First-principles data

a free-standing (001) film of 4 cation layers cut from monoclinic (P21/c) ZrO2, with 2 H2O taken up on each face per 27 Å² cell | r²SCAN+rVV10 (remark: not checked against measurements; sensitive to the arrangement of H) | vacuum-level difference ΔE_vac between the two sides (absolute value): 0.00 eV | ΔIP vs. bare film (bulk VBM reference, mean of both surfaces): -1.25 eV
a free-standing (101) film of 5 cation layers cut from tetragonal (P42/nmc) HfO2, indexed on a 3.6 × 3.6 × 5.2 Å cell, with 6 H2O taken up on each face per 45 Å² cell | LDA on r²SCAN+rVV10 geometries (remark: not checked against measurements; some molecules are loosely bound and turn easily; sensitive to the arrangement of H) | vacuum-level difference ΔE_vac between the two sides (absolute value): 0.01 eV
free-standing (-111) slab of monoclinic (P21/c) Hf₀.₅Zr₀.₅O₂ with 5 cation layers, ordering: alternating Hf/Zr planes, surface substitution: O → NH, 4 per face per cell, cell area: 44 Å² | LDA on r²SCAN+rVV10 geometries (remark: not checked against measurements; sensitive to the arrangement of H) | vacuum-level difference ΔE_vac between the two sides (absolute value): 0.39 eV